{"formula": "Sr4PbS5", "sg": "I4/mmm", "xc": "PBEsol", "softest optical mode frequency at q = 0 (negative if unstable) [cm^-1]": 39.11}
{"formula": "SrMg8Zn4", "sg": "I4/mmm", "xc": "LDA", "electronic density of states near the Fermi level (within about 0.4 eV) [states/eV per atom]": 0.410}
{"formula": "intermetallic Co₂NiAl₄", "sg": "R3m, no. 160", "xc": "SevenNet-l3i5 (machine-learned potential)", "cell volume per atom [Å^3/atom]": 13.2}
{"formula": "Cr3Si-type Mo₃Al", "case": "tin replacing aluminum, site fraction 1/8", "xc": "r²SCAN", "energy of substitution [eV]": 1.26}
{"formula": "intermetallic LaPd₄Al", "sg": "Cmmm, no. 65", "case": "scandium replacing lanthanum, site fraction 1/6", "xc": "r²SCAN", "energy of substitution [eV]": 1.08}
{"formula": "δ′-NbN", "sg": "P63/mmc", "xc": "HSE12", "electronic density of states near the Fermi level (within about 0.4 eV) [states/eV per atom]": 0.202}
{"formula": "intermetallic Y₃NiIn₅", "sg": "P31m, no. 157", "xc": "r2SCAN+rVV10", "electronic density of states near the Fermi level (within about 0.4 eV) [states/eV per atom]": 0.344}
{"formula": "Zn2GeSiAs4", "sg": "I-42m", "case": "Ga substituting for Si, 1 in 4", "xc": "HSE06", "calculated largest spacing between adjacent energy levels near the Fermi level [eV]": 0.451, "calculated electronic gap between occupied and empty levels [eV]": 0.000}
{"formula": "intermetallic Au₄Ag₇", "sg": "P6̄m2, no. 187", "case": "neutral gold vacancy (11-fold site), simulation box of 33 atoms", "xc": "r²SCAN", "average outward displacement of the defect's nearest neighbors [Å]": -0.080, "maximum displacement of a host atom from its unrelaxed position [Å]": 0.115}
{"formula": "Y₃In₃TiS₈ (yttrium indium titanium sulfide)", "sg": "R3̄m, no. 166", "case": "selenium replacing sulfur (5-fold site), site fraction 1/16", "xc": "PET-MAD-S 1.6 (machine-learned potential)", "energy of substitution [eV]": 0.29}
{"formula": "InGa₅TeSe₅", "sg": "Cm, no. 8", "case": "free-standing 2D crystal, number of layers: 1", "xc": "r2SCAN+D3(BJ)", "formation enthalpy [eV/atom]": -0.56}
{"formula": "MgHf₂S₄ (magnesium hafnium sulfide)", "sg": "C2/m, no. 12", "case": "(001) surface, film thickness 11.0 Å", "xc": "HSE12s", "remark": "doubtful", "electronic density of states near the Fermi level (within about 0.2 eV) [states/eV per atom]": 0.354}